First-principles data

ScF3(100) (5-fold-coordinated site), reaction Sc(acnac)* + F* + Hacnac(g) → Sc(acnac)2* + HF(g) (acnac = 4-iminopent-2-en-2-olate) at a top Sc atom (originally bonded to 5 F), surface area of 1.62 nm² per cell / ωB97M-V//r2SCAN+rVV10 (remark: not checked against measurements; a state may be metastable; includes a rearrangement of the surface) / reaction energy of the ligand's uptake: 0.66 eV
CoCl2 (10-14) with one CoCl2 unit added, reaction Co(CO)* + CO(g) → Co(CO)2* at the added Co atom (originally bonded to 4 Cl), surface area of 1.49 nm² per cell / HSE06-D3(BJ)//r2SCAN+rVV10 (remark: not checked against measurements) / reaction energy of the ligand's uptake: -0.45 eV
GaN(0001), with three F for every four top Ga atoms, reaction Ga* + F* + HCOOH(g) → Ga(HCOO)* + HF(g) at a top Ga atom (originally bonded to 3 N and 3 F), 1.40 nm² cell / ωB97M-V//r2SCAN+rVV10 (remark: not checked against measurements; the polar slab has an unscreened field) / reaction energy of the ligand's uptake: -1.43 eV
GaF3 (01-12) with one GaF3 unit added, reaction GaI2* + F* + SiI4(g) → GaI3* + SiFI3(g) at the added Ga atom (originally bonded to 6 F), surface area of 2.01 nm² per cell / rev-vdW-DF2//r2SCAN+rVV10 (remark: not checked against measurements; a state may be metastable) / reaction energy of the ligand's uptake: -0.66 eV
bare hexagonal La2O3(0001), reaction La(tfac)2* + Htfac(g) → La(tfac)3* + H* (on O) (tfac = trifluoroacetylacetonate) at a top La atom (originally bonded to 6 O), 1.20 nm² cell / ωB97M-V//r2SCAN+rVV10 (remark: not checked against measurements; crowded by its periodic images) / reaction energy of the ligand's uptake: -2.22 eV
β-PbF2(111) slab, reaction Pb* + CO(g) → Pb(CO)* at a top Pb atom (originally bonded to 7 F), surface area of 1.35 nm² per cell / r2SCAN+rVV10 (remark: not checked against measurements; a state may be metastable) / reaction energy of the ligand's uptake: 1.07 eV
fluorinated m-HfO2(-111) with 18.3 F/nm², reaction HfH2* + F* + H2(g) → HfH3* + HF(g) at a top Hf atom (originally bonded to 6 F; already out on the surface, 6.3 Å from its lattice site), reconstructed surface, 1.31 nm² cell / RPBE//r2SCAN+rVV10 (remark: not checked against measurements; includes a rearrangement of the surface; the surface has many rebuilt forms, and lower ones may exist; the surface is metastable, as it has a lower form) / reaction energy of the ligand's uptake: 1.35 eV
CuBr surface with (110) orientation, reaction Cu(NH3)* + NH3(g) → Cu(NH3)2* at a top Cu atom (originally bonded to 3 Br), surface area of 1.78 nm² per cell / rev-vdW-DF2//r2SCAN+rVV10 (remark: not checked against measurements; a state is an ion pair, not a neutral adsorbed molecule; the whole slab distorted, so it may not be the real surface) / reaction energy of the ligand's uptake: -0.84 eV
SnF4 surface with (001) orientation, reaction Sn* + THF(g) → Sn(THF)* at a top Sn atom (originally bonded to 6 F), surface area of 1.65 nm² per cell / RPBE//r2SCAN+rVV10 (remark: not checked against measurements) / reaction energy of the ligand's uptake: -0.77 eV
(01-12) surface of α-AlF3 at its hexacoordinate site, reaction Al* + F* + Hhfac(g) → Al(hfac)* + HF(g) at a top Al atom (originally bonded to 6 F), surface area of 1.92 nm² per cell / RPBE//r2SCAN+rVV10 (remark: not checked against measurements) / reaction energy of the ligand's uptake: 0.38 eV
YF3 surface with (010) orientation, reaction Y(OCH3)* + F* + Si(CH3)3(OCH3)(g) → Y(OCH3)2* + SiF(CH3)3(g) at a top Y atom (originally bonded to 8 F), surface area of 1.66 nm² per cell / rev-vdW-DF2//r2SCAN+rVV10 (remark: not checked against measurements) / reaction energy of the ligand's uptake: -0.01 eV
NiCl2 (10-14) with one NiCl2 unit added, reaction Ni* + THF(g) → Ni(THF)* at the added Ni atom (originally bonded to 4 Cl), surface area of 1.44 nm² per cell / rev-vdW-DF2//r2SCAN+rVV10 (remark: not checked against measurements) / reaction energy of the ligand's uptake: -1.17 eV
MgF2 surface with (110) orientation, reaction Mg(C2H5)* + F* + C2H6(g) → Mg(C2H5)2* + HF(g) at a top Mg atom (originally bonded to 5 F), surface area of 1.58 nm² per cell / HSE06-D3(BJ)//r2SCAN+rVV10 (remark: not checked against measurements) / reaction energy of the ligand's uptake: 3.69 eV
β-ZrF4(-111) slab, reaction ZrH3* + F* + SiH4(g) → ZrH4* + SiH3F(g) at a top Zr atom (originally bonded to 6 F), surface area of 1.80 nm² per cell / HSE06-D3(BJ)//r2SCAN+rVV10 (remark: not checked against measurements) / reaction energy of the ligand's uptake: 0.31 eV
bare rutile TiO2(110), reaction Ti* + CH3SH(g) → Ti(SCH3)* + H* (on O) at a top Ti atom (originally bonded to 5 O), 1.15 nm² cell / ωB97M-V//r2SCAN+rVV10 (remark: not checked against measurements; sensitive to the slab's thickness) / reaction energy of the ligand's uptake: -1.17 eV
CuCl2 surface with (001) orientation, reaction Cu(CH3COO)* + Cl* + CH3COOH(g) → Cu(CH3COO)2* + HCl(g) at a top Cu atom (originally bonded to 4 Cl), surface area of 1.67 nm² per cell / RPBE//r2SCAN+rVV10 (remark: not checked against measurements; a lower magnetic state may exist; its electronic state is in doubt) / reaction energy of the ligand's uptake: 1.02 eV
amorphous HfOF2, reaction HfH3* + F* + H2(g) → HfH4* + HF(g) at a top Hf atom (originally bonded to 6 F), 1.39 nm² cell / ωB97M-V//r2SCAN+rVV10 (remark: not checked against measurements; one site of one small amorphous model) / reaction energy of the ligand's uptake: 1.81 eV
(110)-oriented α-PdCl2, reaction Pd* + CH3CN(g) → Pd(CH3CN)* at a top Pd atom (originally bonded to 4 Cl), surface area of 1.55 nm² per cell / HSE06-D3(BJ)//r2SCAN+rVV10 (remark: not checked against measurements; a state may be metastable) / reaction energy of the ligand's uptake: -0.01 eV
delta-ZnCl2 (100), reaction Zn(py)* + pyridine(g) → Zn(py)2* (py = pyridine) at a top Zn atom (originally bonded to 4 Cl), surface area of 1.82 nm² per cell / r2SCAN+rVV10 (remark: not checked against measurements) / reaction energy of the ligand's uptake: -0.90 eV
fluorinated α-Al2O3(0001) with 10.2 F/nm², reaction Al* + F* + SiI4(g) → AlI* + SiFI3(g) at a top Al atom (originally bonded to 3 F and 3 O), reconstructed surface, 1.37 nm² cell / HSE06-D3(BJ)//r2SCAN+rVV10 (remark: not checked against measurements; the surface has many rebuilt forms, and lower ones may exist) / reaction energy of the ligand's uptake: -0.67 eV
LaCl3 surface with (10-10) orientation, reaction La* + Cl* + Htfac(g) → La(tfac)* + HCl(g) (tfac = trifluoroacetylacetonate) at a top La atom (originally bonded to 8 Cl), surface area of 1.96 nm² per cell / rev-vdW-DF2//r2SCAN+rVV10 (remark: not checked against measurements) / reaction energy of the ligand's uptake: -0.13 eV
amorphous SiO2 bearing 1.4 free OH groups per nm², reaction Si(OCH3)2* + CH3OH(g) → Si(OCH3)3* + H* (on O) at a top Si atom (originally bonded to 4 O), surface area of 1.45 nm² per cell / r2SCAN+rVV10 (remark: not checked against measurements; a state may be metastable; another Si also takes a fifth neighbour, which the equation doesn't show; one patch of a glass that a learned potential made; the site is in a strained three-membered ring; the surface is metastable, as it has a lower form) / reaction energy of the ligand's uptake: -0.96 eV
fluorinated (111)-oriented slab of bixbyite Y2O3 with 3.1 × 10¹⁴ fluorine atoms per cm², reaction YI2* + F* + HI(g) → YI3* + HF(g) at a top Y atom (originally bonded to 3 O and 3 F), surface area of 1.94 nm² per cell / rev-vdW-DF2//r2SCAN+rVV10 (remark: not checked against measurements; a state may be metastable) / reaction energy of the ligand's uptake: 0.43 eV
amorphous ZrF4, reaction Zr(NH3)* + NH3(g) → Zr(NH3)2* at a top Zr atom (originally bonded to 6 F), surface area of 1.39 nm² per cell / ωB97M-V//r2SCAN+rVV10 (remark: not checked against measurements; one site of one small amorphous model) / reaction energy of the ligand's uptake: -1.38 eV